DFT results

## a-In-Ga-O (cation ratio In:Ga = 1:1), O atom (neighbours Ga at 1.94 Å (which has 5 O), Ga at 2.09 Å (6 O), In at 2.22 Å (5 O), In at 2.24 Å (6 O)), quenched structure 5, no defects, broadening of 1 eV, energy axis shifted so the ZnO peak matches experiment
r2SCAN with a full core hole results
remark: such values missed their lab check; a learned potential made the glass
onset of the O K-edge absorption (where the cross-section reaches 0.25 Mb): 532.24 eV
centroid of the O K-edge absorption (over 528 to 548 eV): 538.45 eV
peak energy of the O K-edge absorption (1st of 2 peaks): 535.8 eV
peak energy of the O K-edge absorption (2nd of 2 peaks): 544.5 eV

## low-density a-InGaZnO4 (ρ = 5.24 g/cm³), O atom (neighbours Ga at 1.79 Å (which has 4 O), Zn at 1.87 Å (4 O), In at 2.15 Å (5 O)), quenched structure 6, no defects, broadening of 1 eV, energy axis shifted so the ZnO peak matches experiment
r2SCAN with a full core hole results
remark: such values missed their lab check; a learned potential made the glass
onset of the O K-edge absorption (where the cross-section reaches 0.25 Mb): 532.28 eV
centroid of the O K-edge absorption (over 528 to 548 eV): 538.77 eV
peak energy of the O K-edge absorption (1st of 2 peaks): 535.3 eV
peak energy of the O K-edge absorption (2nd of 2 peaks): 544.4 eV